r²SCAN+D3(BJ) gives the neutral P_N defect (site 5 of 7) in trigonal Ga₆Al₂N₇P [#156] (pure-element reservoirs, 48-atom supercell) (remark: doubtful: it includes the strain energy of another functional's geometry) a defect formation energy of 2.3 eV. WC gives a film with its surfaces parallel to the (110) planes of TaMn (~13 Å thick, outermost Mn replaced by Ru) a density of states within about 0.2 eV of the Fermi level of 0.550 states/eV per atom. r²SCAN gives a 2D sheet of RuI₃ a largest spin moment on one atom of 0.690 μB. GGA-PBEsol predicts that orthorhombic Ag₂NiGaF₈ [#65] has an energy of formation of -1.7 eV per atom. WC gives AgCuAl6 [Fm-3m] (remark: doubtful) a density of states within about 0.4 eV of the Fermi level of 0.384 states/eV per atom. HISS gives UCuBi2 [P4/nmm] (remark: not the ground state) a net moment of 0.6 μB per atom. HSE gives the Ag_Cd defect in monoclinic CdGePAs [#9] (12.5% Ag substitution) a calculated widest gap near the Fermi level of 0.904 eV and a calculated gap between filled and empty levels of 0.000 eV. r²SCAN predicts that tetragonal YCo₄Sn₆ [#121] has a density of states within about 0.4 eV of the Fermi level of 0.543 states/eV per atom, a shear modulus (Hill average) of 56.06 GPa, a Young's modulus (Hill average) of 144.1 GPa, an elastic constant C11 of 200.8 GPa, an elastic constant C12 of 49.42 GPa and an elastic constant C13 of 74.06 GPa.